{"formula": "lone W adatom on Ru(0001) with W substituting for one in four surface-layer atoms", "xc": "transition-state theory on r2SCAN+rVV10", "remark": "not checked against measurements; the added element's arrangement is assumed", "rate per path of hopping in the easiest direction (25 °C) [s⁻¹]": 1.3e-06, "rate per path of hopping in the easiest direction (100 °C) [s⁻¹]": 0.0061, "rate per path of hopping in the easiest direction (250 °C) [s⁻¹]": 96, "rate per path of hopping in the easiest direction (400 °C) [s⁻¹]": 20000}
{"formula": "a single Cu adatom on Al(111) with Ni in a quarter of its top layer", "xc": "transition-state theory on RPBE", "remark": "not checked against measurements; the adatom is only metastable, as it can enter the surface; the search for paths was incomplete; a lower route may have been missed; a lower site may have been missed; the adatom is metastable, as it's lower once it enters or rearranges the surface; the clean slab's structure differs between functionals; the added element's arrangement is assumed; the prefactor is assumed, and may be tenfold off", "rate per path of hopping in the easiest direction (25 °C) [s⁻¹]": 3.9e-14, "rate per path of hopping in the easiest direction (100 °C) [s⁻¹]": 9e-09, "rate per path of hopping in the easiest direction (250 °C) [s⁻¹]": 0.013, "rate per path of hopping in the easiest direction (400 °C) [s⁻¹]": 35}
{"formula": "a single Sb adatom on W(110)", "xc": "transition-state theory on r2SCAN+rVV10", "remark": "this method missed its lab check on barriers", "rate per path of hopping in the easiest direction (25 °C) [s⁻¹]": 5.9, "rate per path of hopping in the easiest direction (100 °C) [s⁻¹]": 1200, "rate per path of hopping in the easiest direction (250 °C) [s⁻¹]": 540000, "rate per path of hopping in the easiest direction (400 °C) [s⁻¹]": 1.6e+07}
{"formula": "isolated Ge_ad on H:Si(100)-(2×1) (one Si–H bond per dimer atom)", "xc": "transition-state theory on rev-vdW-DF2", "remark": "the same calculation in r2SCAN+rVV10 missed its lab check on barriers; the prefactor is assumed, and may be tenfold off", "rate per path of hopping in the easiest direction (25 °C) [s⁻¹]": 1.8e-06, "rate per path of hopping in the easiest direction (100 °C) [s⁻¹]": 0.012, "rate per path of hopping in the easiest direction (250 °C) [s⁻¹]": 290, "rate per path of hopping in the easiest direction (400 °C) [s⁻¹]": 86000}
{"formula": "single Cu adatom on O-covered Rh(111) (θ_O = 0.25 ML)", "xc": "transition-state theory on r2SCAN+rVV10", "remark": "not checked against measurements; the program warned about an electronic state; the slab's magnetism may be an artefact; the added element's arrangement is assumed; the prefactor is assumed, and may be tenfold off", "rate per path of hopping in the easiest direction (25 °C) [s⁻¹]": 34000, "rate per path of hopping in the easiest direction (100 °C) [s⁻¹]": 1.9e+06, "rate per path of hopping in the easiest direction (250 °C) [s⁻¹]": 2.1e+08, "rate per path of hopping in the easiest direction (400 °C) [s⁻¹]": 3.1e+09}
{"formula": "a single Pt adatom on Ta(110) under 3% of biaxial tension", "xc": "transition-state theory on PBEsol with r2SCAN+rVV10's prefactor", "remark": "not checked against measurements", "rate per path of hopping in the easiest direction (25 °C) [s⁻¹]": 0.90, "rate per path of hopping in the easiest direction (100 °C) [s⁻¹]": 240, "rate per path of hopping in the easiest direction (250 °C) [s⁻¹]": 140000, "rate per path of hopping in the easiest direction (400 °C) [s⁻¹]": 4.6e+06}
{"formula": "a single Mn adatom on Pt(111) under 3% of biaxial tension", "xc": "transition-state theory on r2SCAN+rVV10 with PBEsol's prefactor", "remark": "not checked against measurements; the slab's magnetism may be an artefact; only a scale, as the barrier is under 3 kT", "rate per path of hopping in the easiest direction (400 °C) [s⁻¹]": 2.1e+11}